formula; space group; case; method; share of the density of states projected onto magnetic ions at the poorer edge of that gap [%]
Li₂FeO₃; P1̄; -; PBEsol+DMFT at 600 K; 46
Cd₃MnS₄; P4̄3m; -; PBEsol+DMFT at 600 K; 0.0
FeO; Immm; double counting: following, kelvin: 600; PBEsol+DMFT at 600 K; 0.0
NaMnRuBr₆; P312; double counting: following, kelvin: 600; PBEsol+DMFT at 600 K; 76
Co₂TiI₇; C2/m; double counting: following, kelvin: 600; PBEsol+DMFT at 600 K; 0.0
NiAs-type MnSe; P6₃/mmc; double counting: following, kelvin: 600; PBEsol+DMFT at 600 K; 26
Na2CrO3; C2/m; double counting: following, kelvin: 600; PBEsol+DMFT at 600 K; 0.0
Ba₂CoInO₅; Imma; double counting: following, kelvin: 600; PBEsol+DMFT at 600 K; 81
Sr₂Mn₂O₅; Pbam; double counting: following, kelvin: 600; PBEsol+DMFT at 600 K; 64
Tl₂CoBr₄; P2₁/m; -; PBEsol+DMFT at 600 K; 42
La2MnAlO6; P21/c; double counting: following, kelvin: 600; PBEsol+DMFT at 600 K; 65
NiMo₂O₆; P4₂/mnm; double counting: following, kelvin: 600; PBEsol+DMFT at 600 K; 5
LiNiO₂; P2₁/c; double counting: following, kelvin: 600; PBEsol+DMFT at 600 K; 0.0
Li2FeSe2; Ibam; double counting: following, kelvin: 600; PBEsol+DMFT at 600 K; 79
BaMnO2; P4/mmm; double counting: following, kelvin: 600; PBEsol+DMFT at 600 K; 0.0
spinel CdCr2Se4; Fd-3m; double counting: following, kelvin: 600; PBEsol+DMFT at 600 K; 34